Ti₃Nb intermetallic (Pm-3m) was studied in DFT-PBE, where its volume per atom equals 18 A^3/atom.
AsIn₃PSb (P3m1) was studied in DFT-PBEsol (remark: without LO-TO splitting), where its highest optical phonon frequency at Γ equals 300 1/cm.